crystal, symmetry, functional, result
KPaO3, Pm-3m, HSE06 hybrid DFT, theoretical Eg (direct) 5.36 eV; theoretical band gap in the presence of spin-orbit coupling 4.29 eV
NaCa2AgSb2, "Pmc21, no. 26", HSE06 hybrid DFT, theoretical Eg (direct) 1.19 eV; mass per unit volume 4.69 g cm⁻³